Simulation summary

We ran r²SCAN on Y3InO6 (#36) and found that its rms displacement along one axis at 298 K (Y) is 0.067 Å, its rms displacement along one axis at 298 K (In) is 0.081 Å and its rms displacement along one axis at 298 K (O) is 0.081 Å. When BaCaTiO4 (#11) is calculated with r²SCAN (remark: has imaginary modes; without LO-TO splitting), the highest zone-center phonon is 803 cm-1.